Fe-Ni compound Fe5Ni (space group Cmmm) | EAM (force field) | lowest optical phonon at the zone centre (negative if imaginary): 28.46 cm⁻¹
titanium chromium silicide (TiCrSi2) (space group Imm2) | MACE-MPA-0 (machine-learned potential) | lowest optical phonon at the zone centre (negative if imaginary): -47.96 cm⁻¹
ordered In0.6Ga0.4P0.2As0.8 (space group R3m) | DFT (PBE) | lowest optical phonon at the zone centre (negative if imaginary): 33.01 cm⁻¹
ordered Hf0.5Ti0.5N (space group P-6m2) | DFT-LDA | lowest optical phonon at the zone centre (negative if imaginary): 197.3 cm⁻¹